Simulation summary

Crystal; Symmetry; System; Theory; Result
NiNb2Ge2 (100) surface; C2/m; 4.3-Å-thick slab; r²SCAN; "average nearest-neighbour interatomic distance 2.497 Å; film thickness measured between the outermost atomic centers 3.751 Å; shortest interatomic contact 2.293 Å"
SnPb2S3; -; (100) thin film, around 8 Å thick, {110} surface in the parent cubic setting, substitutional Hg on the outermost Pb sites; rVV10; "average nearest-neighbour interatomic distance 2.703 Å; separation of the outermost nuclei along the surface normal 7.014 Å; distance from a substituted site to the nearest host atom in the film 2.662 Å"
LiN3; R-3m; (11-20) surface, 9.7 Å film; r²SCAN; "average nearest-neighbour interatomic distance 1.409 Å; film thickness measured between the outermost atomic centers 8.184 Å; shortest interatomic contact 1.176 Å"
Zn4KP3 (11-20) surface; R-3m; 8.0-Å-thick slab; HSE; "average nearest-neighbour interatomic distance 2.472 Å; film thickness measured between the outermost atomic centers 6.915 Å; shortest interatomic contact 2.289 Å"